Simulation summary

Calculations on (Ba, Hf) co-substituted perovskite SrTiO3 (4 Ba on Sr sites and 4 Hf on Ti sites per 8 formula units) (single SQS, fully relaxed, space group Cc, pseudocubic a ≤ b ≤ c) with r2SCAN+rVV10 (remark: this method missed its lab check; omits the quantum motion that keeps real SrTiO3 non-polar) yield a soft-mode frequency along a of 79 cm-1, a soft-mode frequency along b of 169 cm-1, a soft-mode frequency along c of 169 cm-1, a soft-mode share of the ionic permittivity along a of 0.18, a soft-mode share of the ionic permittivity along b of 0.13 and a soft-mode share of the ionic permittivity along c of 0.13.